Simulation summary

DFT-PBEsol predicts that PdPtAu2Cu2In2 in C222 has a mean distance from Pd to its 12 nearest neighbours of 2.811 Å.